Calculated properties

Sc3Se2 in Pnma, W incorporated on the Sc sublattice (site 2 of 3), 1 in 24 / MACE-MPA-0 (machine-learned potential) / substitutional energy: 3.02 eV